DFT results

1. Hg5SeTe4 (I4/mmm): PET-OMAD-S (machine-learned potential) average volume per atom 26.3 Å3/atom
2. Ba2ZrTiO6 (Fm-3m), at 20 GPa: GGA-PBE average volume per atom 12.6 Å3/atom